First-principles data

r2SCAN run on Li₆UO₆ (hexalithium uranate) in R-3m finished: energy of formation = -2.6 eV/atom
r2SCAN+rVV10 run on Zr3AuS in Cmcm finished: energy of formation = -1.0 eV/atom
r2SCAN run on PdPtB in Fdd2 finished: energy of formation = -0.3 eV/atom
r2SCAN run on Gd₂O₂Te (gadolinium oxytelluride) in I4/mmm finished: energy of formation = -3.2 eV/atom
r2SCAN+rVV10 run on Ho₂AlS in R-3m finished: energy of formation = -1.3 eV/atom
r2SCAN run on Co₂AlSi₂ in P-3m1 finished: energy of formation = -0.4 eV/atom
r2SCAN run on CuMg₂AlS₄ in I-42m finished: energy of formation = -1.3 eV/atom
HSE06+D3 run on MgBeSn₂P₄ in I-4 finished: energy of formation = -0.3 eV/atom